compound	symmetry	theory	photon energy hν at the 1 per micron onset of direct absorption [eV]	calculated energy difference ΔE (absorption onset minus band gap) [eV]	photon energy hν at the 10 per micron onset of direct absorption [eV]	absorption coefficient at 589 nm from direct transitions [per μm]	theoretical maximum power conversion efficiency of a 0.5 μm thick solar cell from direct absorption [%]
C15H13ClN4O2	P-1	r2SCAN+rVV10 shifted to the HSE06 gap	3.40	0.02	3.57	0.00	1.6
barium lead chloride (Ba3PbCl8)	#139	r2SCAN+rVV10 shifted to the HSE06 gap	5.76	0.27	5.79	0.00	0.0
Cl3H2Tl	#15	r2SCAN shifted to the HSE06 gap with spin–orbit coupling	5.18	0.18	5.23	0.00	0.0
RbCuO2	Cmcm	r2SCAN shifted to the HSE06 gap	3.50	0.48	4.33	0.00	0.9